Computed values

| Compound | Symmetry | Theory | Remark | Highest phonon wavenumber at q = 0 (without LO–TO splitting) [cm-1] |
|---|---|---|---|---|
| Au2MgSrZn2 | P-3m1 | PET-OMat-S (machine-learned potential) | without LO-TO splitting | 200 |